Calculated properties

## LaAuAl (space group Pnma)
r2SCAN results
computed bandgap: 0.0 eV

## Au1 I1 Te2 (space group P2_1/c, #14)
HSE06 results
computed bandgap: 1.6 eV